Simulation summary

crystal; symmetry; method; result
Ca6As2NS; P21/c; r²SCAN; "N NQCC (absolute value) 0.718 MHz; highest N NQR frequency 0.681 MHz; principal component of the electric field gradient at the sulfur site -2.58 ×10²¹ V/m²; η_Q(S) 0.91; S NQCC (absolute value) 4.33 MHz; highest S NQR frequency 2.44 MHz"
Co2PdSe4; No. 227; r²SCAN; "wavelength at the reflectance minimum 440 nm; reflectance at the dip 44 %"